Computed values

When GaSi2P (space group I-42d) is calculated with HSE06, the density is 3.257 g/cm³, the mean distance to the nearest neighbour is 2.328 Å, the lattice constant a is 5.453 Å, the lattice constant c is 10.76 Å and the mean distance from Ga to its 4 nearest neighbours is 2.398 Å.